Within ωB97M-V//ωB97X-D3(BJ), the gas-phase dissociative electron attachment e⁻ + nPrNH2 → C2H5 + CH2NH2⁻ (parent molecule: propylamine) (remark: not checked against measurements) is found to have a thermodynamic threshold (T = 0 K) of 3.95 eV.